[r²SCAN] amorphous In-Ga-Zn-O (In:Ga:Zn = 2:3:1), O atom (bonded to 2 In and 1 Ga; 3.10 Å from the defect) at interstitial H (charge -1; as a hydroxyl; nearest metals Ga at 2.5 Å, Ga at 2.7 Å, In at 2.8 Å, In at 3.0 Å and Ga at 3.2 Å) (remark: such values missed their lab check; a learned potential made the glass; it may ionize in a larger cell; metals trap two of the electrons, and in HSE06 such forms are almost never as stable as charge +1): nuclear quadrupole coupling constant C_Q of ¹⁷O = 4.43 MHz, electric field gradient asymmetry parameter = 0.85